Compound	Space group	Case	Theory	E_vac − E_F [eV]
BaRh₂In₅(010) surface	Immm	terminated by 2 In over BaRh₂In	r²SCAN	3.68